Simulation summary

AgS2 (No. 205), neutral S vacancy defect, S-rich case, periodic cell with 24 atoms by MACE-MPA-0 (machine-learned potential) => formation energy 0.84 eV
Ga2AlLi3O6 (No. 8), (010) face, thickness t = 4.6 Å by HSE12 => ionization potential 7.53 eV